Within r²SCAN, MgP<sub>4</sub>O<sub>8</sub> (P-1) (remark: doubtful) is found to have a mean electron effective mass of 7.50 m_e.

Cr<sub>2</sub>ZnN (P6<sub>3</sub>/mmc) was studied in optB88-vdW, where its elastic constant C33 equals 326.3 GPa, its elastic constant C44 equals 100.2 GPa, its Poisson's ratio (Hill average) equals 0.283, its longitudinal speed of sound in a polycrystal equals 6.359 km/s, its transverse speed of sound in a polycrystal equals 3.497 km/s and its elastic Debye temperature equals 527.2 K.

Within PBEsol, ordered Al<sub>0.5</sub>Ga<sub>0.5</sub>NbO<sub>4</sub> (Cm) (ε_[001] = -0.5%, uniaxial) is found to have a volume of 12 Å³/atom.

ScTiMn<sub>4</sub> (F-43m) (tetrahedral spin order) was studied in PBEsol, where its net magnetic moment equals 0.0 μB/atom.

Au<sub>3</sub>Cu<sub>3</sub>Ga<sub>2</sub> (Pmmm) was studied in PBEsol, where its calculated band gap equals 0.0 eV.

Within r2SCAN+rVV10, Nb<sub>3</sub>Se<sub>2</sub>Te<sub>4</sub> (P-6m2) is found to have a volume of 26 Å³/atom.

Within PBEsol, Zr<sub>3</sub>NbAl<sub>2</sub>C<sub>2</sub> (P3m1) is found to have a formation energy of -0.7 eV/atom.

Ba3OS2 (P-3m1) (P3m1 order with 33% unlike pairs) was studied in r2SCAN+D3(BJ)-ATM, where its energy relative to the P-3m1 order with 33% unlike pairs equals 0.000 meV/atom.

Within r²SCAN, ordered Cs<sub>1.5</sub>Rb<sub>0.5</sub>O (P-4m2) is found to have a calculated smallest direct gap of 1.974 eV.

Within r²SCAN, Nb<sub>3</sub>TiSi<sub>2</sub>Sn<sub>2</sub> (P3m1) is found to have a density of states within about 0.2 eV of the Fermi level of 0.430 states/eV per atom, a shear modulus (Hill average) of 61.84 GPa, a Young's modulus (Hill average) of 159.7 GPa, an elastic constant C11 of 170.1 GPa, an elastic constant C12 of 95.25 GPa and an elastic constant C13 of 107.5 GPa.

Within MACE-MPA-0 (machine-learned potential), AgZnGaSe<sub>3</sub> (Cm) is found to have a lowest optical phonon at the zone centre (negative if imaginary) of 38.82 cm⁻¹.

Sr<sub>2</sub>GaNbO<sub>6</sub> (I4/m) was studied in r²SCAN (remark: doubtful), where its mean electron effective mass equals 1.46 m_e.